First-principles data

* bare Mo(110), gain peak (mostly the rock of CH3 bonded to C) in the infrared difference spectrum (after less before, reacting groups only, field normal to the surface, 20 cm-1 line width) of the step ZnEt2 → ZnEt* + Et*, 1.1 nm² cell: r²SCAN+rVV10 (remark: not checked against measurements; the product may have lower forms) gain in integrated IR intensity per cell, taken as that of one line of matching height 25 km/mol
* SiO2(101) (α-cristobalite, 4.9 single silanols/nm²), gain peak (mostly the O-H stretch of hydrogen-bonded OH bonded to Si; the lower in wavenumber of 2 such) in the infrared difference spectrum (after less before, reacting groups only, field normal to the surface, 20 cm-1 line width) of the step O-H* + Hf(OiPr)4 → O-Hf(OiPr)3* + iPrOH, 1.6 nm² supercell: r²SCAN+rVV10 (remark: not checked against measurements; the product may have lower forms) gain in integrated IR intensity per cell, taken as that of one line of matching height 200 km/mol
* amorphous InGaZnO4 with a surface OH density of 6.9 nm⁻², gain peak (mostly the O-H stretch of hydrogen-bonded OH bonded to two Zn) in the infrared difference spectrum (after less before, reacting groups only, field normal to the surface, 20 cm-1 line width) of the step O-SiH2(NEt2)* + H2O → O-SiH2(OH)* + HNEt2 (earlier: SiH2(NEt2)2 binds at O-H and loses NEt2 as HNEt2), 1.2 nm² supercell: r²SCAN+rVV10 (remark: not checked against measurements; one small patch, and a learned potential made the glass; the product may have lower forms) gain in integrated IR intensity per cell, taken as that of one line of matching height 26 km/mol
* bare aluminum (111) substrate, gain peak (mostly the antisymmetric deformation of CH3 bonded to C; the higher in wavenumber of 2 such) in the infrared difference spectrum (after less before, reacting groups only, field normal to the surface, 20 cm-1 line width) of the step Ru(dmbd)(CO)3 → Ru(dmbd)(CO)2* + CO* (dmbd = 2,3-dimethylbutadiene), 1.1 nm² supercell: r²SCAN+rVV10 (remark: not checked against measurements; the product may have lower forms) gain in integrated IR intensity per cell, taken as that of one line of matching height 4.3 km/mol
* hydroxylated α-Al2O3(0001), with 15.3 bridging OH per nm², gain peak (mostly the O-H stretch of hydrogen-bonded OH bonded to two Al; the higher in wavenumber of 2 such) in the infrared difference spectrum (after less before, reacting groups only, field normal to the surface, 20 cm-1 line width) of the step O-SiMe3* + ZnEt2 → O-ZnEt* + SiMe3Et (earlier: SiMe3(NMe2) binds at O-H and loses NMe2 as HNMe2), 1.4 nm² cell: r²SCAN+rVV10 (remark: not checked against measurements; the product may have lower forms) gain in integrated IR intensity per cell, taken as that of one line of matching height 1.1 km/mol